1. tantalum disulphide, freestanding sheet, two layers, parallel, S over a hollow: r2SCAN meta-GGA work function 6.08 eV
2. α-moly disilicide in I4/mmm: DFT (PBEsol) formation energy per atom -0.60 eV atom⁻¹; vs experimental value: formation enthalpy = -130 kJ/mol
3. N2TaW in P-6m2: rSCAN (remark: doubtful: it includes the strain energy of another functional's geometry) formation energy per atom -0.76 eV atom⁻¹
4. plumbous iodide, freestanding sheet: HSEsol EA 3.77 eV
5. Pd3CoSe2Te2 in P3m1: PET-OMat-S (machine-learned potential) volume 19.4 Å3/atom
6. BaAl2Ga2 in Fmmm, 3 + 3 superlattice: PET-OMAD-S (machine-learned potential) volume 22.4 Å3/atom
7. CHfOSn in R3m: r2SCAN meta-GGA hole conductivity effective mass (directional harmonic mean) 0.473 m_0
8. MoSSe, freestanding sheet: DFT-LDA (remark: doubtful: it includes the strain energy of another functional's geometry) formation energy per atom -0.86 eV atom⁻¹
9. C6GeSi in P-4m2, 1 + 1 superlattice: GW (G0W0 from PBE) calculated energy band gap 2.10 eV
10. C2Cs2Pd in P-3m1: r2SCAN meta-GGA formation energy per atom -0.11 eV atom⁻¹
11. germanium carbide, freestanding sheet: revTPSS E_vac − E_VBM 4.86 eV
12. cubic perovskite lanthanum aluminium oxide: DFT-LDA CBM effective mass 0.54 m_0
13. SSeZn2 in P-4m2: DFT (PBEsol) CBM effective mass 0.13 m_0
14. S2SeTeZn4 in P-4m2, 1 + 1 superlattice: DFT (PBE) volume 23.2 Å3/atom
15. Cd4MgN4Zn in P4/nmm, 2 + 2 superlattice: SevenNet-l3i5 (machine-learned potential) formation energy per atom 0.40 eV atom⁻¹
16. HgPbSTe in P3m1: B3PW91 calculated energy band gap 0.87 eV
17. niobium(IV) selenide, freestanding sheet, two layers, turned 180°, Se over a hollow: PBE+D3(BJ) a-axis length 3.422 Å, mean NN distance 2.592 Å, vertical distance between the top and bottom atoms 9.495 Å, distance between the centres of the two layers 6.119 Å
18. Br6MgSn2 in P-31m: DFT-LDA CBM effective mass 0.34 m_0
19. GeSi6Sn in P3m1, 1 + 1 superlattice: WC volume 22.3 Å3/atom
20. Ga2InN3 in P3m1: SevenNet-l3i5+D3(BJ) (machine-learned potential) formation energy per atom -0.35 eV atom⁻¹
21. MoSTe, freestanding sheet, two layers, turned 180°, S over a hollow: DFT-LDA (remark: doubtful) E_vac − E_VBM 3.69 eV
22. CHfNTa in R3m: RPBE mean density of states in a window of roughly ±0.4 eV centred on EF 0.299 states/eV per atom
23. CNNb4O2 in R-3m, 1 + 1 superlattice: DFT (PBEsol) mean density of states in a window of roughly ±0.4 eV centred on EF 0.440 states/eV per atom
24. Pb2SSe2Sn2Te in P4/mmm, 1 + 1 superlattice: PET-OMat-S (machine-learned potential) volume 29.6 Å3/atom